Simulation summary

CuPdAs (space group P4/nmm)
functional: HSE
calculated band gap: 0.00 eV